- Bi2 S1 Sb2 Se3 Te2 (Pm), 2D sheet, 2 layers: PBE+D4 (remark: doubtful) electron affinity (EA) 4.6 eV
- As1 B1 Ga2 Sb2(100) slab (Imm2), 4.0 Å film: DFT (LDA) electron affinity (EA) 4.0 eV